First-principles data

Q: What does ωB97M-V//ωB97X-D3(BJ) give for the gas-phase dissociation MoCpCl → MoCl + Cp (remark: not checked against measurements)?
A: The D_0 is 3.83 eV.